Computed values

crystal	system	theory	remark	decimal logarithm of the gas-phase pressure in bar at 25 °C	decimal logarithm of the gas-phase pressure in bar at 100 °C	decimal logarithm of the gas-phase pressure in bar at 400 °C
additional H atom in a-Pd78Cu6Si16	mean over cells, most stable site half filled in equilibrium with ideal H2 gas	PBEsol on rescaled r²SCAN geometries	the same calculation in r2SCAN missed its lab check on diffusion barriers; leaves out a cell whose lowest site has an imaginary mode; a learned potential made the glass	-9.4	-6.2	-0.5
an extra H atom in amorphous TaN	mean over cells, most stable site half filled in equilibrium with ideal H2 gas	PBEsol on rescaled r²SCAN geometries	not checked against measurements; a learned potential made the glass	-6.8	-4.1	0.9
additional H atom in a-Ir45Ta55	mean over cells, most stable site half filled in equilibrium with ideal H2 gas	PBEsol on rescaled r²SCAN geometries	the same calculation in r2SCAN missed its lab check on diffusion barriers; a learned potential made the glass	-11.0	-7.4	-1.0
additional N atom in a-Ta2N	mean over cells, most stable site half filled in equilibrium with ideal N2 gas	PBEsol on rescaled r²SCAN geometries	not checked against measurements; a learned potential made the glass	-75.0	-58.1	-28.1
an extra N atom in amorphous Ta4N5	mean over cells, most stable site half filled in equilibrium with ideal N2 gas	DFT (r2SCAN)	not checked against measurements; the glass itself settled at a site, which makes this unsure; a most stable site has a host atom moved to another place, and a lower one may have been missed; a learned potential made the glass	-52.3	-39.9	-18.1
additional O atom in a-Al60Ti40	mean over cells, most stable site half filled in equilibrium with ideal triplet O2 gas	RPBE on rescaled r²SCAN geometries	not checked against measurements; a learned potential made the glass	-131.3	-103.0	-52.9
additional O atom in a-Ti42Si8N50	mean over cells, most stable site half filled in equilibrium with ideal triplet O2 gas	DFT (r2SCAN)	not checked against measurements; a learned potential made the glass	-150.8	-118.6	-61.6
additional O atom in a-Ru37Ta37N26	mean over cells, most stable site half filled in equilibrium with ideal triplet O2 gas	DFT (r2SCAN)	not checked against measurements; a learned potential made the glass	-105.8	-82.6	-41.6